Crystal; System; Theory; Remark; Result
otherwise H-covered Si(001)-2×1 with unrebonded SB steps; "reaction BH2* + H* → BH* + H2(g) (elimination from an adsorbed fragment; the group's H leaves with the other site's H) at two neighbouring atoms of a step's edge (Si-BH2 and Si-H), 4.73 nm² cell"; transition-state theory on RPBE//r²SCAN+rVV10; "not checked against measurements; a spin crossing wasn't calculated"; "log₁₀ of the first-order rate constant for barrier crossing at 400 °C, in s⁻¹ -4.6; log₁₀ of the first-order rate constant for barrier crossing at 600 °C, in s⁻¹ -0.5; log₁₀ of the first-order rate constant for barrier crossing at 800 °C, in s⁻¹ 2.1; log₁₀ of the first-order rate constant for barrier crossing at 1000 °C, in s⁻¹ 3.8"
otherwise H-covered Ge(110); reaction In(CH3)3(g) → In(CH3)2* + CH3* (dissociative adsorption) at two bonded surface atoms (bare Ge and bare Ge), 1.36 nm² cell; transition-state theory on r²SCAN+rVV10; this method missed its lab check on barriers; "log10 k (s⁻¹) for barrier crossing from the adsorbed state, 300 °C 11.3; log10 k (s⁻¹) for barrier crossing from the adsorbed state, 400 °C 11.4; log10 k (s⁻¹) for barrier crossing from the adsorbed state, 500 °C 11.5"
(0001)-oriented LaF3 surface; ligand transfer F* + AlCl3 → Cl* + AlFCl2, which hands Cl to a top La atom (originally bonded to 9 F), A = 1.33 nm² per surface cell; transition-state theory on r²SCAN+rVV10; "this method missed its lab check on barriers; a higher saddle may lie on the way; a lower path may exist; the products lie above the transition state"; "log10 k (k in s⁻¹) at 150 °C, starting from the adsorbed state 1.7; log10 k (k in s⁻¹) at 250 °C, starting from the adsorbed state 3.7; log10 k (k in s⁻¹) at 350 °C, starting from the adsorbed state 5.0"
bare InN(10-10) surface; "reaction AlCl3(g) → AlCl2* + Cl* (dissociative adsorption; AlCl2 goes to the N atom and Cl to the In atom) at two bonded surface atoms (bare In and bare N), lateral cell area of 1.61 nm²"; transition-state theory on rev-vdW-DF2//r²SCAN+rVV10; "r2SCAN+rVV10 missed its lab check on barriers; the saddle may be that of another motion"; "log10 k (s⁻¹) for barrier crossing from the adsorbed state, 400 °C 9.1; log10 k (s⁻¹) for barrier crossing from the adsorbed state, 550 °C 9.8; log10 k (s⁻¹) for barrier crossing from the adsorbed state, 700 °C 10.2"
hydroxylated rutile SnO2(110), with 4.7 terminal OH and 4.7 bridging OH per nm²; etch step *Sn + *OH + HCl(g) + H2O(g) → *Sn-Cl + H2O(g) + H2O(g) (HCl turning OH into H2O, with H2O as the proton's relay), 1.29 nm² cell; transition-state theory on rev-vdW-DF2//r²SCAN+rVV10; "not checked against measurements; a barrierless path may exist; may be too low, as electrons may enter the slab's coarsely sampled conduction band; sensitive to the slab's thickness; the products lie above the transition state"; "log₁₀ k (s⁻¹) for the step from an intermediate at 25 °C 2.4; log₁₀ k (s⁻¹) for the step from an intermediate at 250 °C 6.7; log₁₀ k (s⁻¹) for the step from an intermediate at 600 °C 9.0"
hydroxylated monoclinic-phase HfO2 (-111), OH site density 2.3 per nm² terminal plus 2.3 per nm² bridging; reaction Cr(CO)6 → Cr(CO)5* + CO (neutral ligand's displacement), lateral cell area of 1.31 nm²; transition-state theory on HSE06-D3(BJ)//r²SCAN+rVV10; "not checked against measurements; a more strongly bound state lies off this path; the barrier may be largely the molecule's release from another site"; "log10 k (s⁻¹) for barrier crossing from the adsorbed state, 100 °C -6.9; log10 k (s⁻¹) for barrier crossing from the adsorbed state, 200 °C -2.5; log10 k (s⁻¹) for barrier crossing from the adsorbed state, 300 °C 0.4; log10 k (s⁻¹) for barrier crossing from the adsorbed state, 400 °C 2.4"
hydroxylated α-Al2O3(0001), with 15.3 bridging OH per nm²; reaction O-H* + In(NMe2)3 → O-In(NMe2)2* + HNMe2 (first ligand exchange), lateral cell size 1.37 nm²; transition-state theory on r²SCAN+rVV10; "this method missed its lab check on barriers; a barrierless path may exist; the products lie above the transition state"; "log10 k for the surface reaction of the adsorbed reactant (k in s⁻¹, 100 °C) 8.6; log10 k for the surface reaction of the adsorbed reactant (k in s⁻¹, 200 °C) 9.5; log10 k for the surface reaction of the adsorbed reactant (k in s⁻¹, 300 °C) 10.1; log10 k for the surface reaction of the adsorbed reactant (k in s⁻¹, 400 °C) 10.5"
adsorbate-free Ta(110); "reaction Cl* + SiMe3* → SiMe3Cl (ligand's removal by a reducing agent's fragment; following SiMe3Cl → SiMe3* + Cl*; the grafted Si is bonded to three Ta of the surface), lateral cell area of 1.23 nm²"; transition-state theory on RPBE//r²SCAN+rVV10; not checked against measurements; "log₁₀ of the first-order rate constant for barrier crossing at 100 °C, in s⁻¹ -9.8; log₁₀ of the first-order rate constant for barrier crossing at 200 °C, in s⁻¹ -4.9; log₁₀ of the first-order rate constant for barrier crossing at 300 °C, in s⁻¹ -1.6; log₁₀ of the first-order rate constant for barrier crossing at 400 °C, in s⁻¹ 0.7"
clean hexagonal La2O3(0001); "etch step *OH + *OH → *O + H2O(g) (H2O forming from OH and a neighbouring OH; once the site has reacted with 2 HBr), 1.20 nm² slab model"; transition-state theory on HSE06-D3(BJ)//r²SCAN+rVV10; "not checked against measurements; the initial surface may have a lower form; the products lie above the transition state"; "base-10 logarithm of the rate constant k (s⁻¹) for crossing the activation barrier at 25 °C -5.8; base-10 logarithm of the rate constant k (s⁻¹) for crossing the activation barrier at 250 °C 2.0; base-10 logarithm of the rate constant k (s⁻¹) for crossing the activation barrier at 600 °C 6.1"
fluorinated ZnO(10-10) in the wurtzite structure, 11.9×10¹⁴ F/cm²; ligand transfer F* + SiBr(CH3)3 → Br* + SiF(CH3)3, which hands Br to a top Zn atom (originally bonded to 4 F and 1 O), A = 1.34 nm² per surface cell; transition-state theory on ωB97M-V//r²SCAN+rVV10; "r2SCAN+rVV10 missed its lab check on barriers; the barrier may be largely the molecule's release from another site; the surface is metastable, as it has a lower form"; "log10 k (k in s⁻¹) at 150 °C, starting from the adsorbed state 5.8; log10 k (k in s⁻¹) at 250 °C, starting from the adsorbed state 7.1; log10 k (k in s⁻¹) at 350 °C, starting from the adsorbed state 8.0"
bare α-quartz SiO2(0001) reconstructed into surface Si–O–Si bridges; "etch step (*O)2SiF2 + HF(g) + H2O(g) → (*O)SiF3 + *OH + H2O(g) (HF breaking the Si-O back bond, with H2O as the proton's relay; once the site has reacted with 2 HF), 1.44 nm² slab model"; transition-state theory on HSE06-D3(BJ)//r²SCAN+rVV10 with a CCSD(T) cluster correction; r2SCAN+rVV10 missed its lab check on barriers; "log₁₀ of the surface reaction rate constant k (s⁻¹) from the adsorbed state at 25 °C 2.3; log₁₀ of the surface reaction rate constant k (s⁻¹) from the adsorbed state at 250 °C 5.6; log₁₀ of the surface reaction rate constant k (s⁻¹) from the adsorbed state at 600 °C 7.2"
bare β-Si3N4(0001); reaction ZrCp(NMe2)3 → Zr(C5H5)(NMe2)2* + NMe2* (dissociative adsorption), 1.50 nm² cell; transition-state theory on HSE06-D3(BJ)//r²SCAN+rVV10; r2SCAN+rVV10 missed its lab check on barriers; "log10 k for the surface reaction of the adsorbed reactant (k in s⁻¹, 100 °C) -3.7; log10 k for the surface reaction of the adsorbed reactant (k in s⁻¹, 200 °C) -0.2; log10 k for the surface reaction of the adsorbed reactant (k in s⁻¹, 300 °C) 2.0; log10 k for the surface reaction of the adsorbed reactant (k in s⁻¹, 400 °C) 3.6"